First-principles data

Task: estimate the DFT-r2SCAN result for CsZnP (space group P-6m2, no. 187).
Answer: harmonic average of the effective mass of holes over crystal directions 0.260 mₑ

Q: What does DFT-PBEsol give for Na2In2OSe3 (space group C2, no. 5) (remark: doubtful)?
A: The harmonic average of the effective mass of holes over crystal directions is 0.497 mₑ.

Q: What does TASK give for Cs2Au2TiS4 (space group C222, no. 21)?
A: The harmonic average of the effective mass of holes over crystal directions is 0.656 mₑ.

Task: estimate the optB88-vdW result for PtS6F2 (space group C2/m, no. 12).
Answer: harmonic average of the effective mass of holes over crystal directions 1.102 mₑ

Task: estimate the DFT-r2SCAN result for CsRbSc2O4 (space group P-6m2).
Answer: harmonic average of the effective mass of holes over crystal directions 1.462 mₑ

Q: What does HSEsol give for Sr2CuAgF8 (space group Fmmm, no. 69) (remark: doubtful)?
A: The harmonic average of the effective mass of holes over crystal directions is 2.269 mₑ.

Q: What does WC give for Sr6Bi3I2Br (space group C2/m, no. 12)?
A: The harmonic average of the effective mass of holes over crystal directions is 0.314 mₑ and the highest zone-center phonon frequency of the computed cell is 138.0 cm^-1.

Task: estimate the TASK result for BaAu2SiSe2Te2 (space group C2).
Answer: harmonic average of the effective mass of holes over crystal directions 0.681 mₑ